Computed values

## Au2 F8 Sr1 (I422)
DFT (r2SCAN) results
mean surface energy of the equilibrium shape: 0.258 J/m²
share of the equilibrium shape on its main form of face: 82 %
flatness of the equilibrium shape: 1
elongation of the equilibrium shape: 1.18
sphericity of the equilibrium shape: 0.89
formation energy of a 5 nm particle: -2.042 eV per atom

## ordered Cd<sub>0.5</sub>Zn<sub>0.5</sub>S (P-4m2)
hybrid DFT (HSE06) results
calculated least direct gap: 2.58 eV

## Au8 Cr1 S16 Sc7 (R-3m)
r2SCANh results
volume: 22.3 Å³ per atom

## Dy2GaSi (P21/m)
DFT (r2SCAN) results
remark: 4f moments left out; the magnetic order is undecided
largest atomic moment: 0.08 μB
magnetisation: 0.06 T
size of the spin polarisation at Fermi level: 10 %
lead of parallel spins over the best other order: 2 meV per magnetic atom

## Cu11 In9 (P2/m), (001) surface plane
DFT (r2SCAN) results
work function: 4.07 eV

## ordered ZnTe<sub>0.5</sub>Se<sub>0.5</sub> (R3m), substitutional Sb impurity at the Zn site
the study of a defect in HSE06 (with r2SCAN's lattice and size correction) results
defect's donor level by HSE06, below the conduction-band bottom: 0.39 eV
defect's acceptor level by HSE06, above the valence-band top: 1.39 eV
defect's deepest level by HSE06, from the nearer band edge: 0.39 eV

## magnesium orthogermanate (Mg<sub>2</sub>GeO<sub>4</sub>) (Imma), (120) surface plane
DFT (r2SCAN) results
surface energy: 1.70 J/m²

## Mo3 O8 Zn2 (P6<sub>3</sub>mc), substitutional N impurity at the O site
the study of a defect (r2SCAN, against HSE06's band edges) results
defect's formation energy in mid-gap, under the growth that favours it: 1.29 eV

## Al1 N1 O1 Zn1 (Pna2<sub>1</sub>)
DFT (r2SCAN) results
net magnetic moment: 0.00 μB per atom

## ZrBeB (P-6m2), (10-12) surface
DFT (r2SCAN) results
surface energy: 2.84 J/m²

## Bi2NiO6 (P42/mnm), (100) surface
r2SCAN+U+rVV10 results
surface energy: 1.36 J/m²

## HfTi2N4 (Pnma)
hybrid DFT (HSE06) results
calculated band gap: 0.70 eV

## Ir2 La1 (Fd-3m)
DFT (r2SCAN) results
bulk modulus: 187 GPa

## Ba4 O12 Ti1 Zr3 (Im-3m)
r2SCAN+rVV10 results
remark: with most of the surface rearranged
flatness of the equilibrium shape: 1
mean surface energy of the equilibrium shape: 1.445 J/m²

## Cl3 Re6 Se8 Tl1 (P-1), substitutional As impurity at the Se site
the study of a defect (r2SCAN+rVV10, along one configuration coordinate) results
defect's Huang-Rhys factor: 5.7
room-temperature width of the acceptor's emission band: 0.21 eV

## GaCrO3 (P21/m), (001) surface
r2SCAN+U+rVV10 results
ionization potential: 6.37 eV